Calculated properties

With DFT (LDA), we obtain for NbSi2 [P6/mmm] a total-energy difference E − E_P6422 of 505.6 meV/atom.